DFT results

SiHF3 adsorbed on Co/Si-terminated CoSi2(110) / rev-vdW-DF2 / longest F-Si bond length within the adsorbate: 1.59 Å / Si-H bond length within the adsorbate: 1.47 Å